## Sn3Ag12Au [Amm2, orthorhombic], neutral vacant Ag site (Va(Ag)) (site 2 of 7), cell size N_atoms = 32
PBEsol results
DOS within ~0.4 eV of EF: 0.301 states/eV per atom